r2SCAN+rVV10 run on single Ca atom on freestanding 1T-HfS2 monolayer with two S vacancies at nearest sites on opposite faces, where it lands finished: Ca Bader charge = 1.42 e, minimum Ca–S distance = 2.65 Å, minimum Ca–Hf distance = 3.37 Å
r2SCAN+rVV10 run on single Ca atom on freestanding InSe monolayer with one Se vacancy in the top Se layer, where it lands from above finished: Ca Bader charge = 1.45 e, Ca magnetic moment (Hirshfeld) = 0.00 μB, total spin magnetic moment = 0.0 μB, minimum Ca–Se distance = 2.66 Å, minimum Ca–In distance = 3.21 Å